{"formula": "PbHgSe2", "sg": "R-3m", "xc": "MACE-MPA-0 (machine-learned potential)", "elastic constant C11 [GPa]": 59.78, "elastic constant C12 [GPa]": 52.10, "elastic constant C13 [GPa]": 39.69, "elastic constant C33 [GPa]": 68.88, "elastic constant C44 [GPa]": -3.45}